Simulation summary

## ordered K₂Na₂OI₀.₅Cl₁.₅ (Amm2, orthorhombic)
PBE0 results
remark: doubtful: it includes the strain energy of another functional's geometry
enthalpy of mixing ΔH_mix from the I4/mmm end members K₂Na₂OI₂ and K₂Na₂OCl₂: 10.16 meV per atom